Simulation summary

| Crystal | Space group | Method | Mean electron mass [m_e] |
|---|---|---|---|
| cubic MgCa3F8 | Pm-3m | rSCAN | 0.60 |
| Ir2P3N | P21 | N12 | 1.61 |